First-principles data

Compound & Space group & Case & Method & Remark & Result \\
\hline
Si & - & Zr migration by the interstitial mechanism, diamond-cubic, charge +1, unpaired electrons: 3 & RPA+ on r2SCAN's orbitals & If the spin changes on the way, to 1 unpaired electrons, the barrier in r2SCAN could be as low as 2.15 eV; If the spin changes on the way, to 1 unpaired electrons, the barrier in HSE06 could be as low as 2.20 eV; r2SCAN's gap at that k-point is only 0.46 eV in one structure, and the RPA is unsure at small gaps & migration energy E$_m$ for 3D transport 2.62 eV \\
BT4 & Pmmn & barium vacancy diffusion, ion charge: 2, path: the easiest & r2SCAN on a learned potential's paths & - & activation energy for migration 1.52 eV \\
ordered ferroelectric Hf$_{0.5}$Zr$_{0.5}$O$_2$ & - & cobalt hopping between interstitial positions, 3+ charge state & RPA+ on r2SCAN's orbitals & At the highest saddle the closed shell isn't the lowest electronic state; If the spin changes on the way, to 2 unpaired electrons, the barrier in r2SCAN in the smaller cell could be as low as 3.18 eV; If the spin changes on the way, to 4 unpaired electrons, the barrier in r2SCAN could be as low as 2.86 eV; If the spin changes on the way, to 4 unpaired electrons, the barrier in HSE06 could be as low as 2.88 eV; this method missed its lab check & diffusion barrier along [1 0 0] 3.51 eV \\
fluorite-type calcium difluoride & - & diffusion of the Ti$_\text{Ca}$-v$_\text{Ca}$ complex, neutral charge state & hybrid DFT (HSE06) & - & migration barrier for 3D percolation 1.53 eV \\
gallium(III) antimonide & - & manganese hopping between interstitial positions, 1+ charge state, unpaired electrons: 4 & RPA+ on HSE06's orbitals & - & migration energy E$_m$ for 3D transport 0.24 eV \\
3C-carborundum & - & hydrogen hopping between interstitial positions, 1+ charge state & hybrid DFT (HSE06) & this method missed its lab check & migration energy E$_m$ for 3D transport 0.58 eV \\
hexagonal lanthanum(III) oxide & - & silicon hopping between interstitial positions, 4+ charge state & hybrid DFT (HSE06) & The lowest form's or the saddle's largest moves, in the smaller cell and then in HSE06, add up to over 0.8 Å, so HSE06's value is less sure & migration energy in the (0 0 1) plane 2.38 eV \\
bulk 2H-molybdenum(IV) sulfide & - & hydrogen hopping between interstitial positions, 1+ charge state & CCSD(T) embedded in RPA+ & The program warned of gap_may_close; this method missed its lab check & diffusion barrier in the (0 0 1) plane 0.30 eV \\